α-cristobalite SiO2(101) with 4.9 single silanols per nm², C atom (in C6H18N3Zr; bonded to 3 H and N; one of 2 alike) of the adsorbed product of the step O-Zr(NEtMe)3* + NH3 → O-Zr(NH2)(NEtMe)2* + HNEtMe (earlier: Zr(NEtMe)4 binds at O-H and loses NEtMe as HNEtMe), coverage 0.61 per nm² / r²SCAN ΔSCF on r²SCAN+rVV10 geometries (remark: its lab check passed, but had no case like this; the product may have lower forms) / EB(C 1s) (adsorbate-free surface E_vac = 0, calibrated to one experimental line): 290.79 eV
HfO2(-111) (monoclinic, hydroxylated, 2.3 terminal OH + 2.3 bridging OH + 2.3 H2O per nm²), C atom (in C4H10AlO; bonded to H, O and 2 C) of the adsorbed product of the step O-H* + AlMe2(OiPr) → O-AlMe(OiPr)* + CH4, adsorption density 0.76 nm⁻² / r²SCAN ΔSCF on r²SCAN+rVV10 geometries (remark: its lab check passed, but had no case like this; the product may have lower forms) / EB(C 1s) (adsorbate-free surface E_vac = 0, calibrated to one experimental line): 291.43 eV